DFT results

PEt3 adsorbed on α-cristobalite SiO2(101) with 4.9 single silanols per nm², molecular adsorption, coverage 0.61 nm⁻²; rev-vdW-DF2//r2SCAN+rVV10 (remark: the same calculation in r2SCAN+rVV10 missed its lab check); adsorbate binding energy Eb (more negative = stronger binding): -0.81 eV
zircon-type hafnium silicate, boron dopant on an oxygen site; HSE06; d_min(B–O), q = +1: 1.59 Å; B dopant offset from the lattice site at q = +1: 1.27 Å; d_min(B–Si), q = -1: 1.83 Å; B dopant offset from the lattice site at q = -1: 0.17 Å; d_min(B–Si), q = -2: 1.82 Å; B dopant offset from the lattice site at q = -2: 0.36 Å